r2SCAN+SOC predicts that PdAu2Sn2Sb2 (110) (space group C2/m) (slab thickness = 11.8 Å) has an electronic DOS in a window of about ±0.2 eV centered on the Fermi energy of 0.355 states/eV per atom. SOGGA predicts that La_Ba in BaMg2Ga6 (space group Immm) (sublattice concentration 1/4) has an electronic DOS in a window of about ±0.4 eV centered on the Fermi energy of 0.333 states/eV per atom. PET-OMat-S (machine-learned potential) gives Na_Sn in Ti3Sn (space group Pm-3m) (sublattice concentration 1/8) a substitution energy of 3.61 eV. DFT-PBEsol predicts that Mn_Bi (site 2 of 2) in rhombohedral BaBiO3 (sublattice concentration 1/6) (remark: doubtful: the moment doesn't fit the electron count, so bands are partly filled on this k-mesh) has an electronic DOS in a window of about ±0.4 eV centered on the Fermi energy of 0.133 states/eV per atom, a DOS spin polarization near EF of 14.90 %, a M_tot per cell of 3.081 μ_B and a largest atomic spin magnetic moment of 2.612 μ_B. DFT (LDA) gives Au_Cu in CaCu2Ga3 (space group P6/mmm) (sublattice concentration 1/12) an electronic DOS in a window of about ±0.4 eV centered on the Fermi energy of 0.263 states/eV per atom. DFT-PBEsol gives the (11-20) surface of Ga4NP3 (space group P3m1) (3.7 Å film) a VBM depth below vacuum of 5.78 eV. PET-OMat-S (machine-learned potential) predicts that Mn3Fe8Si5 (space group Pm-3m) has a Voigt–Reuss–Hill shear modulus of 138.6 GPa, a polycrystalline Young's modulus (Hill) of 356.0 GPa, a C11 of 411.5 GPa, a C12 of 207.5 GPa, a C44 of 170.1 GPa and a νH of 0.285. DFT-PBEsol predicts that PdAgSn4 (101) (space group P4/mmm) (slab thickness = 7.6 Å) has a surface energy of 0.56 J m-2.